DFT results

Calculations on orthorhombic Ti4FeNi in Cmmm, #65 with r2SCAN meta-GGA yield an energy of formation of -0.17 eV per atom.
With HSE06 hybrid DFT, we obtain for hexagonal Fe6Ga2B in P-62m, #189 (remark: doubtful) an energy of formation of -0.11 eV per atom.
With r2SCAN meta-GGA, we obtain for monoclinic Sr4AlIn3 in Pm, #6 an energy of formation of -0.36 eV per atom.
Calculations on Cu10Sn3 in P63/m with WC (remark: doubtful: it includes the strain energy of another functional's geometry) yield an energy of formation of 0.01 eV per atom.